First-principles data

Q: What does DFT (PBEsol) give for Ta2TiW3Mo10 (space group Pmmm)?
A: The S-wave velocity of the polycrystalline material is 3.009 km/s and the Debye temperature from elastic constants is 400.9 K.

Task: estimate the PET-OMat-S (machine-learned potential) result for Ba₃Sr₃Ir₃Al₂Ga (space group Cm).
Answer: S-wave velocity of the polycrystalline material 1.235 km/s and Debye temperature from elastic constants 126.3 K

Q: What does DFT (PBEsol) give for CdHgGeSiP4 (space group I-4)?
A: The S-wave velocity of the polycrystalline material is 2.766 km/s and the Debye temperature from elastic constants is 330.0 K.

Q: What does DFT (PBEsol) give for Co₂PtNi₃ (space group R3̄m)?
A: The S-wave velocity of the polycrystalline material is 2.890 km/s and the Debye temperature from elastic constants is 429.4 K.

Q: What does r2SCAN meta-GGA give for Rb2TeSeS4 (space group P1)?
A: The S-wave velocity of the polycrystalline material is 1.435 km/s and the Debye temperature from elastic constants is 151.1 K.

Task: estimate the r2SCAN meta-GGA result for LaPt2Au2 (space group Immm).
Answer: S-wave velocity of the polycrystalline material 1.076 km/s and Debye temperature from elastic constants 133.2 K

Task: estimate the SevenNet-l3i5 (machine-learned potential) result for Ta₃Nb₂Au (space group Cmmm).
Answer: S-wave velocity of the polycrystalline material 1.310 km/s and Debye temperature from elastic constants 168.5 K

Q: What does DFT (PBEsol) give for Ru3Rh3Co2 (space group R-3m)?
A: The S-wave velocity of the polycrystalline material is 3.729 km/s and the Debye temperature from elastic constants is 527.4 K.

Q: What does PET-OMAD-S (machine-learned potential) give for Cs₂CaCl₂IBr (space group Cmcm)?
A: The S-wave velocity of the polycrystalline material is 1.407 km/s and the Debye temperature from elastic constants is 139.5 K.

Task: estimate the PET-OMat-S (machine-learned potential) result for TaNb₃Ni₈Cu₄ (space group Fmm2).
Answer: S-wave velocity of the polycrystalline material 2.663 km/s and Debye temperature from elastic constants 381.8 K

Q: What does Stillinger-Weber (force field) give for Cd₈Hg₂Te₃SSe₆ (space group Pm)?
A: The S-wave velocity of the polycrystalline material is 1.988 km/s and the Debye temperature from elastic constants is 214.2 K.

Q: What does PET-OMat-S (machine-learned potential) give for Mg₂Hg₂PbGe₃As₈ (space group C2)?
A: The S-wave velocity of the polycrystalline material is 1.979 km/s and the Debye temperature from elastic constants is 218.8 K.

Task: estimate the PET-OMat-S (machine-learned potential) result for SrCa₃MgIn₃ (space group R3m).
Answer: S-wave velocity of the polycrystalline material 1.996 km/s and Debye temperature from elastic constants 212.1 K

Task: estimate the SevenNet-l3i5 (machine-learned potential) result for Ni₂In₃Sn (space group Pn3̄m).
Answer: S-wave velocity of the polycrystalline material 1.708 km/s and Debye temperature from elastic constants 210.6 K

Task: estimate the MACE-MPA-0 (machine-learned potential) result for Ni₃Al₂ZnGa (space group C2/m).
Answer: S-wave velocity of the polycrystalline material 2.904 km/s and Debye temperature from elastic constants 406.6 K

Task: estimate the DFT (PBEsol) result for K₄Li₃AgSe₄ (space group I4̄2m).
Answer: S-wave velocity of the polycrystalline material 2.148 km/s and Debye temperature from elastic constants 245.7 K

Q: What does MACE-MPA-0 (machine-learned potential) give for Mn₂Co₅RhAl₈ (space group I4/mmm)?
A: The S-wave velocity of the polycrystalline material is 3.870 km/s and the Debye temperature from elastic constants is 554.8 K.

Q: What does Stillinger-Weber (force field) give for Hg₃Zn₃Se₂S₂Te₂ (space group Cm)?
A: The S-wave velocity of the polycrystalline material is 1.918 km/s and the Debye temperature from elastic constants is 215.6 K.

Q: What does MACE-MPA-0 (machine-learned potential) give for Ti₆Ag₅Au₃ (space group Amm2)?
A: The S-wave velocity of the polycrystalline material is 2.021 km/s and the Debye temperature from elastic constants is 262.4 K.

Q: What does MACE-MPA-0+D3(BJ) (machine-learned potential) give for La₂TaNbO₈ (space group Cm)?
A: The S-wave velocity of the polycrystalline material is 2.843 km/s and the Debye temperature from elastic constants is 395.0 K.

Q: What does PET-OMat-S (machine-learned potential) give for GdCoBC (space group Cc)?
A: The S-wave velocity of the polycrystalline material is 2.921 km/s and the Debye temperature from elastic constants is 412.2 K.

Q: What does PET-OMat-S (machine-learned potential) give for La₂CeSn₃Bi₆ (space group C2/m)?
A: The S-wave velocity of the polycrystalline material is 1.394 km/s and the Debye temperature from elastic constants is 150.2 K.

Q: What does PET-OMat-S (machine-learned potential) give for LaCe₃Ni₄Bi₄ (space group P4̄3m)?
A: The S-wave velocity of the polycrystalline material is 1.970 km/s and the Debye temperature from elastic constants is 225.7 K.

Task: estimate the PET-OMat-S (machine-learned potential) result for MgTl₂SiTe₂Se₂ (space group C2).
Answer: S-wave velocity of the polycrystalline material 1.204 km/s and Debye temperature from elastic constants 126.5 K